{"formula": "gaseous SiMe3(O2CH)", "case": "name: (formato)trimethylsilane", "xc": "ωB97M-V without VV10//ωB97X-D3(BJ)", "dipole moment [D]": 1.99}
{"formula": "gaseous Hf(CH3)F3", "xc": "ωB97X-D3(BJ)", "dipole moment [D]": 1.08}
{"formula": "Sc–Y pair (neutral atoms, isolated)", "case": "positive sign corresponds to δ+ on Y, lowest electronic state obtained", "xc": "scalar-relativistic r2SCAN", "dipole moment (0.25 Å apart) [D]": 2.48, "dipole moment (0.3 Å apart) [D]": 1.51, "dipole moment (0.35 Å apart) [D]": 3.31, "dipole moment (0.4 Å apart) [D]": 2.17, "dipole moment (0.45 Å apart) [D]": 1.88, "dipole moment (0.5 Å apart) [D]": 1.70}
{"formula": "gaseous Gd(C11H20NO2)3 (C11H20NO2 has SMILES COCCN=C(C)C=C([O-])C(C)(C)C)", "case": "from the crystal with space group P21/c, 4 formula units per primitive cell", "xc": "rev-vdW-DF2", "dipole moment [D]": 0.62, "mean Gd-O bond length [Å]": 2.410, "mean Gd-N bond length [Å]": 2.516}
{"formula": "Fe–Tc pair (neutral atoms, isolated)", "case": "positive sign corresponds to δ+ on Tc, lowest electronic state obtained", "xc": "scalar-relativistic r2SCAN", "dipole moment (1.2 Å apart) [D]": 0.43, "dipole moment (1.3 Å apart) [D]": 0.47, "dipole moment (1.4 Å apart) [D]": 0.66, "dipole moment (1.5 Å apart) [D]": 0.73, "dipole moment (1.6 Å apart) [D]": 1.02, "dipole moment (1.8 Å apart) [D]": 1.10}
{"formula": "gaseous Sc(thd)3", "case": "thd: 2,2,6,6-tetramethyl-3,5-heptanedionato", "xc": "PBE0-D3(BJ)", "dipole moment [D]": 1.19, "HOMO energy [eV]": -6.47, "calculated HOMO-LUMO gap [eV]": 5.12, "zero-point energy [kJ/mol]": 2224.3, "standard entropy at 298 K [J/(mol K)]": 1112, "harmonic wavenumber of the strongest infrared band [cm-1]": 1630}
{"formula": "gaseous iPrCpH", "case": "name: 1-isopropylcyclopentadiene", "xc": "ωB97M-V without VV10//ωB97X-D3(BJ)", "dipole moment [D]": 0.73, "mean static electronic polarizability [Å³]": 14.2}
{"formula": "Sc–La pair (neutral atoms, isolated)", "case": "positive sign corresponds to δ+ on La, lowest electronic state obtained", "xc": "scalar-relativistic r2SCAN", "dipole moment (0.3 Å apart) [D]": 1.40, "dipole moment (0.35 Å apart) [D]": -0.40, "dipole moment (0.4 Å apart) [D]": -1.71, "dipole moment (0.45 Å apart) [D]": -0.23, "dipole moment (0.5 Å apart) [D]": -0.29, "dipole moment (0.6 Å apart) [D]": -1.26}
{"formula": "gaseous SeI", "xc": "PBE0-D3(BJ)", "remark": "spin-orbit coupling is treated only roughly", "dipole moment [D]": 0.40, "HOMO energy [eV]": -6.52, "calculated HOMO-LUMO gap [eV]": 2.12, "zero-point energy [kJ/mol]": 1.7, "standard entropy at 298 K [J/(mol K)]": 264, "harmonic wavenumber of the strongest infrared band [cm-1]": 281}
{"formula": "Sc–Ga pair (neutral atoms, isolated)", "case": "positive sign corresponds to δ+ on Ga, lowest electronic state obtained", "xc": "scalar-relativistic r2SCAN", "dipole moment (1.8 Å apart) [D]": -1.48, "dipole moment (2 Å apart) [D]": -2.66, "dipole moment (2.2 Å apart) [D]": -3.28, "dipole moment (2.4 Å apart) [D]": -1.42}
{"formula": "an isolated pair of neutral Kr and Sr atoms", "case": "lowest electronic state found, positive if the Sr end is positive", "xc": "scalar-relativistic r2SCAN", "dipole moment (2.2 Å apart) [D]": -1.98, "dipole moment (2.4 Å apart) [D]": -2.63, "dipole moment (2.6 Å apart) [D]": -2.99, "dipole moment (2.8 Å apart) [D]": -3.06, "dipole moment (3 Å apart) [D]": -2.91, "dipole moment (3.25 Å apart) [D]": -2.52}
{"formula": "Si–Ta pair (neutral atoms, isolated)", "case": "positive sign corresponds to δ+ on Ta, lowest electronic state obtained", "xc": "scalar-relativistic r2SCAN", "dipole moment (1.2 Å apart) [D]": 2.35, "dipole moment (1.3 Å apart) [D]": 2.36, "dipole moment (1.4 Å apart) [D]": -0.11, "dipole moment (1.5 Å apart) [D]": 0.52, "dipole moment (1.6 Å apart) [D]": 1.21, "dipole moment (1.8 Å apart) [D]": 2.21}
{"formula": "gaseous C2F5CH2OH", "case": "name: 2,2,3,3,3-pentafluoro-1-propanol", "xc": "ωB97M-V without VV10//ωB97X-D3(BJ)", "dipole moment [D]": 1.85, "mean static electronic polarizability [Å³]": 7.09}
{"formula": "gaseous Ta(OEt)5", "xc": "PBE0-D3(BJ)", "dipole moment [D]": 1.16, "HOMO energy [eV]": -7.57, "calculated HOMO-LUMO gap [eV]": 7.32, "zero-point energy [kJ/mol]": 924.0, "standard entropy at 298 K [J/(mol K)]": 685, "harmonic wavenumber of the strongest infrared band [cm-1]": 1175}
{"formula": "an isolated pair of neutral Se and Br atoms", "case": "lowest electronic state found, positive if the Br end is positive", "xc": "scalar-relativistic r2SCAN", "dipole moment (2.2 Å apart) [D]": 0.03}
{"formula": "gaseous SnCl(NH2)", "case": "name: amidochlorotin", "xc": "ωB97M-V without VV10//ωB97X-D3(BJ)", "dipole moment [D]": 3.10}